bare rutile TiO2(110), band of the Mo-O stretch of O bonded to Mo and Ti (mixed with the symmetric Mo-O stretch of O bonded to Mo and two Ti; one mode per cell) at the reacting site after the step MoO2Cl2 → MoO2Cl* + Cl*, 1.1 nm² cell by DFT (PBEsol) (remark: such values missed their lab check in r2SCAN+rVV10; the product may have lower forms) => harmonic vibrational frequency 751 cm^-1